formula & case & theory & principal component of A(¹⁴N) with the smallest absolute value [MHz] & ¹⁴N principal hyperfine coupling constant (middle by magnitude) [MHz] & principal ¹⁴N hyperfine coupling constant of largest magnitude [MHz] & core contribution to A$_{iso}$(¹⁴N) [MHz] \\
\hline
β-Si$_{3}$N$_{4}$ & Ta$_{Si}$, charge 0, spin 1/2, about Cs symmetry, nucleus: N with 2 Si at 1.72 Å and 1 Ta at 2.01 Å, 2.01 Å from the atom with the most spin & HSE & 2.74 & -3.50 & -3.76 & -1.68 \\